DFT results

We ran r2SCAN+rVV10 on triclinic C$_{30}$H$_{26}$Co$_3$O$_{16}$ (P$\bar{1}$, No. 2) and found that its saturation magnetic polarisation J$_s$ is 0.046 T. When Y3Rh (Pnma) is calculated with r2SCAN, the saturation magnetic polarisation J$_s$ is 0.057 T and the spin polarization at the Fermi level is -5 %.